Simulation summary

With HSE06 on r2SCAN geometries, we obtain for an extra Ir atom in amorphous SiBCN with 8% H (Fermi level at mid-gap) (remark: not checked against measurements; the glass is a bond-switching model; no lower charge was tried; the guest binds to a flaw of the glass in some cells) a lowest-energy charge state of -1 e.
Calculations on Y on Hf's site next to interstitial Li in monoclinic HfO2 (space group P21/c) (charge -1, spin 1/2, about C1 symmetry, nucleus: Hf with 7 O at 2.04 to 2.26 Å, 3.64 Å from the atom with the most spin) with PBEsol on HSE06 geometries (remark: hardly checked against measurements for such a metal; this charge is never the stable one; the orbital term is left out, and may be large; the isotropic part lacks core polarization) yield an A_iso(¹⁷⁷Hf) of 11.3 MHz and a dipolar ¹⁷⁷Hf hyperfine coupling constant T (A∥ = a_iso + 2T) of -0.41 MHz.
With harmonic transition-state theory on RPBE//rev-vdW-DF2, we obtain for the reaction HCHO* → CH2* + O* on Rh(111) precovered with 11.9 F per nm² (1.01 nm² cell) (remark: the barrier may be too high, as the path starts above the reactants' lowest state; the layer rearranges into a higher form than its reference, and a lower one may exist) a lg(k_fwd/s⁻¹) at 200 °C of -25.9, a lg(k_fwd/s⁻¹) at 300 °C of -19.3, a lg(k_fwd/s⁻¹) at 400 °C of -14.6, a log10 of the reverse rate coefficient in s⁻¹ per surface site at 300 °C, for unit coverages of the reacting species of -7.5 and a common logarithm of the reaction probability per surface collision from the gas phase at 300 °C, layer blocking not included of -33.6.
With LAK on r2SCAN geometries, we obtain for a Ga atom (bonded to 4 O; 3.96 Å from the defect) at interstitial H (charge -1; as a hydroxyl; nearest metals Zn at 2.2 Å, Zn at 2.3 Å, Ga at 2.4 Å, Ga at 2.5 Å and Zn at 2.6 Å) in amorphous Ga-Zn oxide (Ga:Zn = 1:1) (remark: such values missed their lab check; a learned potential made the glass; metals trap two of the electrons; includes a lasting rearrangement of the glass) a C_Q(⁷¹Ga) of -13.3 MHz.
Calculations on an O atom (bonded to 4 In at 2.08 to 2.31 Å) in amorphous indium-zinc oxide (2:1 In:Zn) (pristine, quenched model 4) with r2SCAN with semicore states (remark: such values missed their lab check; a learned potential made the glass) yield a ¹⁷O quadrupolar coupling constant C_Q of -2.55 MHz.
Calculations on an interstitial hydrogen atom complexed with tungsten substituting for hafnium in HfZrO₄ (space group Pc) (polar orthorhombic phase, Hf and Zr in alternate (001) planes, charge +1, spin 1, about C1 symmetry, nucleus: O with 1 W at 2.07 Å, 2 Zr at 2.14 to 2.26 Å and 1 Hf at 2.24 Å, 2.07 Å from the atom with the most spin) with r2SCAN on HSE06 geometries yield an e²qQ/h for ¹⁷O of -2.52 MHz and a spin density integrated over the atom's Voronoi cell of 0.068 electrons.
With r2SCAN meta-GGA, we obtain for an interstitial cobalt atom in Pd₂Si (space group P6̄2m) a net Bader charge of cobalt of 0.24 e, a magnetic moment on the Co atom of 1.86 Bohr magnetons, an Ω_rel of 14.0 Å^3, a nearest Co–Si separation of 2.36 angstrom and a nearest Co–Pd separation of 2.49 angstrom.
Calculations on an In atom (with a share of the trapped electrons; neighbours O at 2.13, 2.15, 2.16 and 2.18 Å; nearest metal Ga at 2.55 Å; 2.09 Å from the defect) at an O vacancy (charge 0; the missing O was bonded to 2 In and 1 Ga; nearest metals Ga at 1.4 Å, In at 2.1 Å, In at 2.5 Å, Ga at 2.9 Å and Ga at 3.3 Å) in amorphous In-Ga oxide (In:Ga = 1:2) with LAK ΔSCF on r2SCAN geometries (remark: not checked against measurements; a learned potential made the glass) yield a ΔEB(In 3d) with respect to the pristine-film In average of -0.82 eV.
Calculations on Li/V co-substituted AlN in the layered hexagonal phase, kept flat, with cation-site fractions of 12.5% and 12.5%, respectively (σ = 0, single SQS configuration, Al₃₆Li₆V₆N₄₈) with DFT-LDA (remark: not checked against measurements) yield a lattice parameter a of 3.289 angstrom and a lattice parameter c of 4.117 angstrom.
Calculations on indium impurity atoms dissolved in Ta₂C (space group P3̄m1) (chemical potentials bounded by the elemental phases or spontaneous vacancy formation, competing compounds not considered) with r2SCAN meta-GGA (remark: this method missed its lab check) yield an activation energy for Ta-vacancy-mediated diffusion at equilibrium under Ta-rich conditions, referenced to the most stable site of 8.51 eV and an equilibrium activation energy Q for diffusion via Ta vacancies in the C-rich limit, measured from its lowest-energy site of 7.41 eV.
With PBEsol ΔSCF on r2SCAN geometries, we obtain for an interstitial fluorine atom complexed with antimony substituting for silicon in zinc-blende SiGe (an ordered alloy, charge 0, atom: Sb with 1 F at 2.57 Å and 4 Ge at 2.59 to 2.64 Å, part of the defect) (remark: such values missed their lab check, which had only other elements; one k-point can split like atoms by about 0.3 eV) a Sb 3d XPS chemical shift vs. Sb on the Si site (q = +1) of -0.34 eV.
Calculations on the reaction WCl₆(g) + 3/2 N₂H₄(g) → W(s) + 3/2 N₂(g) + 6 HCl(g) with ωB97M(2) with measured sublimation enthalpies (remark: the same calculation in ωB97M-V missed its lab check) yield a ΔH_298K for the reaction of -1.15 eV.
Calculations on vacancy-mediated calcium diffusion in OsAl (space group Pm3̄m) (substitutional on the Al site, paired with V_Al) with PBEsol on r2SCAN geometries (remark: not checked against measurements; an upper bound; activation energies built on it missed their lab check) yield an Em (3D) of 4.44 eV and a highest saddle-point energy for solute jumps, relative to the most stable solute–vacancy pair of 3.28 eV.
Calculations on yttrium substituting for germanium complexed with phosphorus substituting for germanium in α-quartz GeO₂ (space group P3₁21) (minimum-energy configuration at every charge state) with DD-r2SCAN (remark: not checked against measurements) yield an algebraically smallest eigenvalue of Pij, the elastic dipole tensor, in the 0 charge state (positive if the crystal expands) of -1.6 eV, an intermediate eigenvalue of the elastic dipole tensor in charge state 0 (positive for lattice expansion) of 3.6 eV and an elastic dipole tensor, max. principal value (q = 0, > 0 for expansion) of 9.6 eV.
With HSE06 hybrid DFT, we obtain for the As_Ga defect near the Al₂O₃/In₀.₅Ga₀.₅As(001) interface with cation termination (0.6 Å into the In0.5Ga0.5As from interface 1, the upper cation-terminated (001) face of In0.5Ga0.5As against Al2O3, at a site bonded to 2 As + 2 O, Fermi level at the VBM of In0.5Ga0.5As, against grey As and α-Ga) (remark: one site in one model; a hybrid's energy for a metal is a doubtful reference; not checked against measurements) a ΔHf (q = +2) of 1.10 eV, a ΔHf (q = -1) of 3.51 eV and a ΔHf (q = -2) of 5.13 eV.
With TASK, we obtain for interstitial Cl atom in the vicinity of the a-SiO₂/a-InGaZnO₄ interface (host a-InGaZnO₄, depth from interface 2: 0.1 Å, bonded neighbors: 1 O at q = +1, 1 In and 1 Si at q = -1) (remark: one site in one model; the same calculation in HSE06 missed its lab check) an effective electron correlation energy, U_eff, of the defect in charge state 0 of -0.96 eV.